[DFT (r2SCAN)] indium interstitial close to the amorphous HfO₂/amorphous InGaZn₄O₇ interface, 0.4 Å into the amorphous HfO2 from interface 1, bonded to 4 O at charge +3, bonded to 3 O at charge +1 (remark: one site in one model; shallow levels aren't counted; includes a wider rearrangement of the stack; its depth differs with its charge): stable charge across the gap of amorphous InGaZn4O7 = 3 e
[HISS] substitutional W on an Zn site with added H near the amorphous Al₂O₃/amorphous InGaZn₄O₇ interface, 2.7 Å into the amorphous InGaZn4O7 from interface 1 (remark: one site in one model; shallow levels aren't counted; includes a wider rearrangement of the stack): stable charge across the gap of amorphous InGaZn4O7 = 5 e